1. ZnPdF4 in C2/c, No. 15: r2SCAN shifted to the HSE06 gap onset of direct absorption at 1 per μm 3.88 eV, calculated onset above band gap 0.03 eV, onset of direct absorption at 10 per μm 4.20 eV, direct absorption at 589 nm 0.00 per μm, efficiency of an ideal solar cell 0.5 μm thick by direct absorption 0.1 %
2. La4Zn2N in C2/m, No. 12: DFT-r2SCAN interband ε2 (0.5 eV) 63, interband ε2 (0.75 eV) 47, interband ε2 (1 eV) 42, interband ε2 (1.25 eV) 32, interband ε2 (1.5 eV) 25, interband ε2 (2 eV) 15
3. AuSn2 in Pbca, No. 61: DFT-r2SCAN resistivity times mean free path along worst axis 35.3 ×10⁻¹⁶ Ω m²
4. La5Bi2Sb2 in Cmce, No. 64: r2SCAN+rVV10 mean Bader charge (La) 1.34 e, mean Bader charge (Bi) -1.67 e, mean Bader charge (Sb) -1.68 e
5. Ni(AsF6)2 in P-1, No. 2: r2SCAN+U+rVV10 energy above hull 0.0 meV/atom, density 4.18 g/cm³
6. Zr2TiGa in P4/mmm: DFT-r2SCAN interband ε2 (3 eV) 17, interband ε2 (5 eV) 8.1
7. Sc5Hf2Zr4 in C2/m, No. 12: DFT-r2SCAN absorption of a small sphere in water (400 to 700 nm) 15 μm²/μm³, absorption of a small sphere in water (700 to 1350 nm) 5.7 μm²/μm³
8. Sc8CTe3Se3 in R-3m: DFT-r2SCAN elastic constant (C11) 119 GPa, elastic constant (C12) 33.9 GPa, elastic constant (C13) 39.2 GPa, elastic constant (C33) 115 GPa, elastic constant (C44) 47.9 GPa, elastic constant (C14) -13.5 GPa
9. La2CrN4 in Pnma, No. 62: DFT-r2SCAN electron mass (along a) 0.92 m_e, electron mass (along c) 1.7 m_e, electron mass (along b) 2.1 m_e
10. YMgSn2 in I-42m, No. 121: DFT-r2SCAN reflectance (450 nm) 61 %, reflectance (550 nm) 59 %, reflectance (633 nm) 59 %, reflectance (650 nm) 59 %
11. La2Co3NiSi4 in P-4m2, No. 115: DFT-r2SCAN shear modulus 74.8 GPa, Young's modulus 184 GPa, Poisson ratio 0.23, density 6.39 g/cm³, hydrostatic bulk modulus 114 GPa, universal anisotropy index 0.86
12. Sm3ReO7 in Amm2: DFT-r2SCAN distance to the next valence band of its spin 0.08 eV
13. Ba7Ca5 in C2/m, No. 12: DFT-r2SCAN magnetisation 0.014 T, spin polarisation at Fermi level 12 %
14. NaSrCoH6 in F-43m: DFT-HSE06 calculated band gap 4.5 eV
15. Ba2MgAu3Sb4 in P-4m2, No. 115: r2SCAN+rVV10 quadrupole coupling size (Mg) 2.58 MHz, highest NQR line (Mg) 0.773 MHz
16. Nb12PdAl3 in Pmmm, No. 47: DFT-r2SCAN bulk modulus 174 GPa
17. Sm4Fe3B6 in C2/m, No. 12: DFT-r2SCAN electrons per atom (filled shells, Sm 5d) 2.3, band centre from the Fermi level (filled shells, Sm 5d) -2.28 eV, electrons per atom (filled shells, Fe 3d) 6.7, band centre from the Fermi level (filled shells, Fe 3d) -2.35 eV, electrons per atom (filled shells, B 2p) 2.5, band centre from the Fermi level (filled shells, B 2p) -4.44 eV
18. Rb14Ba2O9 in P-3, No. 147: r2SCAN+rVV10 electron density of states mass 0.42 m_e, effective density of conduction states at 300 K 6.8e+18 per cm³, distance to the next conduction band 0.99 eV, hole mass 18 m_e, hole density of states mass 17 m_e, effective density of valence states at 300 K 1.8e+21 per cm³
19. Ca2V3O8 in P63: r2SCAN+U distance to the next valence band of its spin 0.00 eV
20. TiNiP in P-62m, No. 189: DFT-r2SCAN formation energy -1.1 eV per atom
21. CaCoAs2O7 in P21/c, No. 14: r2SCAN+U electron effective mass 0.49 electron masses
22. Ca2In6Sn in P-3m1, No. 164: DFT-r2SCAN plasma frequency 4.83 eV, rms Fermi velocity 7.83 ×10⁵ m/s, resistivity times mean free path 17.6 ×10⁻¹⁶ Ω m², lowest plasma frequency 3.94 eV, highest plasma frequency 5.22 eV, resistivity times mean free path along best axis 15.3 ×10⁻¹⁶ Ω m²
23. Y2VB6 in P6/mmm, No. 191: DFT-r2SCAN plasma frequency 3.20 eV, rms Fermi velocity 4.56 ×10⁵ m/s, resistivity times mean free path 23.7 ×10⁻¹⁶ Ω m², lowest plasma frequency 2.99 eV, highest plasma frequency 3.30 eV, resistivity times mean free path along best axis 21.4 ×10⁻¹⁶ Ω m²
24. Li5TiCl8 in Cmmm, No. 65: r2SCAN+U volume 19 Å³ per atom